zinc-blende GaP, Zr_Ga center, charge +1, atom: Ga with 4 P at 2.35 to 2.38 Å, 3.9 Å from the defect | HSE06 ΔSCF on r2SCAN geometries (remark: such values missed their lab check, which had only other elements; one k-point can split like atoms by about 0.3 eV) | core-level Ga 2p binding-energy shift (relative to the perfect crystal) 0.34 eV
amorphous Ga-Zn-O with Ga:Zn = 1:5, Ga atom (neighbours O at 1.82, 1.83, 1.87 and 1.89 Å; nearest metal Zn at 2.63 Å), defect-free, quenched sample 5 | HSE06 ΔSCF on r2SCAN geometries (remark: not checked against measurements; a learned potential made the glass) | core-level Ga 2p binding-energy shift (relative to its element's mean in the defect-free film) 0.02 eV
wurtzite GaN (space group P63mc), Li on Ga's site next to S on N's site, charge -1, atom: Ga with 3 N at 1.92 to 1.93 Å and 1 S at 2.22 Å, 2.2 Å from the defect | r2SCAN ΔSCF (remark: such values missed their lab check, which had only other elements) | core-level Ga 2p binding-energy shift (relative to the perfect crystal) -0.07 eV | initial-state part of the Ga 2p shift (relative to the perfect crystal) 0.05 eV | final-state (screening) part of the Ga 2p shift (relative to the perfect crystal) -0.12 eV
non-crystalline Ga2O3, Ga atom (with a share of the trapped electrons; neighbours O at 1.83, 1.92 and 1.96 Å; nearest metal Ga at 2.51 Å; 1.61 Å from the defect) at an O vacancy (charge 0; the missing O was bonded to 3 Ga; nearest metals Ga at 1.6 Å, Ga at 1.6 Å, Ga at 2.7 Å, Ga at 3.1 Å and Ga at 3.6 Å) | LAK ΔSCF on r2SCAN geometries (remark: not checked against measurements; a learned potential made the glass) | core-level Ga 2p binding-energy shift (relative to its element's mean in the defect-free film) -0.91 eV
amorphous In-Ga-O with In:Ga = 3:1, Ga atom (with a share of the trapped electrons; neighbours O at 1.85, 1.88 and 1.95 Å; nearest metal In at 2.96 Å; 3.04 Å from the defect) at interstitial H (charge -1; as a hydroxyl; nearest metals Ga at 2.3 Å, In at 2.6 Å, In at 2.8 Å, Ga at 3.0 Å and In at 3.3 Å) | HSE06 ΔSCF on r2SCAN geometries (remark: not checked against measurements; a learned potential made the glass; the structure isn't a minimum in HSE06; it may ionize in a larger cell; metals trap two of the electrons, and in HSE06 such forms are almost never as stable as charge +1; includes a lasting rearrangement of the glass; without the cell's charged background, about 0.2 eV higher per unit of positive charge) | core-level Ga 2p binding-energy shift (relative to its element's mean in the defect-free film) -0.99 eV
SiO2/GaN stack with interfaces on the polar GaN faces, Ga atom (bonded to 1 F at 1.78 Å and 3 N at 1.93 to 1.95 Å; bonded to the added F; 0.8 Å into the GaN from the interface at the Ga face (0001) of GaN) at a Ga dangling bond (backed by three N) with added F (charge 0; at the interface at the Ga face (0001) of GaN) in a stack | PBEsol ΔSCF on HSE06 geometries (remark: atoms' shifts narrowly missed their lab check; one small model of the interface) | core-level Ga 2p binding-energy shift (relative to the mean line inside the GaN without the defect) -0.03 eV | initial-state part of the Ga 2p shift (relative to the mean line inside the GaN without the defect) -0.40 eV | final-state (screening) part of the Ga 2p shift (relative to the mean line inside the GaN without the defect) 0.37 eV
amorphous In-Ga-O with In:Ga = 1:5, Ga atom (with a share of the trapped electrons; neighbours O at 1.92, 1.92 and 1.92 Å; H at 1.83 Å; nearest metal Ga at 2.45 Å; 1.28 Å from the defect) at an O vacancy holding one H (charge -1; as H on metal; the missing O was bonded to 1 In and 2 Ga; nearest metals Ga at 1.3 Å, Ga at 1.8 Å, In at 2.4 Å, Ga at 3.1 Å and Ga at 3.6 Å) | r2SCAN ΔSCF (remark: not checked against measurements; a learned potential made the glass; the structure isn't a minimum in HSE06; it may ionize in a larger cell; metals trap two of the electrons, and in HSE06 such forms are almost never as stable as charge +1; without the cell's charged background, about 0.2 eV higher per unit of positive charge) | core-level Ga 2p binding-energy shift (relative to its element's mean in the defect-free film) -1.35 eV
amorphous In-Ga-O with In:Ga = 1:2, nearest metal to an H on metal at interstitial H (charge -1) | HSE06 ΔSCF on r2SCAN geometries (remark: not checked against measurements; a learned potential made the glass; without the cell's charged background, about 0.2 eV higher per unit of positive charge; some sites include a lasting rearrangement of the glass; most sites probably have a lower form) | core-level Ga 2p binding-energy shift (relative to its element's mean in the defect-free film, mean over 22 sites where that is Ga) -0.31 eV | core-level Ga 2p binding-energy shift (relative to its element's mean in the defect-free film, lowest of 22 sites where that is Ga) -0.61 eV | core-level Ga 2p binding-energy shift (relative to its element's mean in the defect-free film, highest of 22 sites where that is Ga) 0.14 eV | core-level Ga 2p binding-energy shift (relative to its element's mean in the defect-free film, mean over the 8 sites where it's bonded to 3 O and 1 H) -0.35 eV | core-level Ga 2p binding-energy shift (relative to its element's mean in the defect-free film, mean over the 12 sites where it's bonded to 4 O and 1 H) -0.29 eV | core-level In 3d binding-energy shift (relative to its element's mean in the defect-free film, mean over 10 sites where that is In) -0.12 eV